DFT results

1. Ti2N [P42/mnm], I trapped at a vacancy of N, I next to 8 Ti and 3 N, host Ti displaced off the lattice sites: r2SCAN d_min(I-Ti) 2.41 Å, d_min(I-N) 2.76 Å, I offset from the closest perfect-lattice Ti position (a vacancy) 1.71 Å, distance from I to the nearest N vacancy 2.2 Å